Simulation summary

r²SCAN+rVV10 run on shorted FeCAP made of (001)-oriented Pca21 Hf₀.₅Zr₀.₅O₂ and Mo(110) electrodes, 8 cation planes thick, ordered alloy, bcc Mo strained to fit the film, abrupt single-domain model, polarization counted from cubic fluorite, with Nb in place of all the outermost cations and 1/2 O added for each outermost cation at its top interface, polarized toward the top interface, at the interface that the polarization points away from (remark: not checked against measurements) finished: interfacial O–Mo contact density (O in the film, Mo in the electrode) = 18.9 per nm², shortest O(film)–Mo(electrode) distance = 2.07 angstrom, average O–Mo contact length (O in the film, Mo in the electrode) = 2.19 angstrom, interfacial Zr–Mo contact density (Zr in the film, Mo in the electrode) = 13.9 per nm², shortest Zr(film)–Mo(electrode) distance = 2.94 angstrom, average Zr–Mo contact length (Zr in the film, Mo in the electrode) = 3.41 angstrom